{"compound": "monoclinic zirconium(IV) oxide", "space_group": "P2₁/c, #14", "system": "Oᵢ–Ti_Zr complex, q = 0", "method": "DFT (r2SCAN)", "remark": "such values missed their lab check", "initial-state O 1s core-level shift ΔEB with respect to the perfect crystal for the atom at 2.9 Å from the defect centre [eV]": -0.23, "initial-state O 1s core-level shift ΔEB with respect to the perfect crystal for the atom at 3.1 Å from the defect centre [eV]": 0.23, "initial-state O 1s core-level shift ΔEB with respect to the perfect crystal for the atom at 3.2 Å from the defect centre [eV]": -0.07, "initial-state O 1s core-level shift ΔEB with respect to the perfect crystal for the atom at 3.4 Å from the defect centre [eV]": 0.18, "initial-state O 1s core-level shift ΔEB with respect to the perfect crystal for the atom at 3.5 Å from the defect centre [eV]": -0.04, "initial-state O 1s core-level shift ΔEB with respect to the perfect crystal for the atom at 3.8 Å from the defect centre [eV]": 0.00}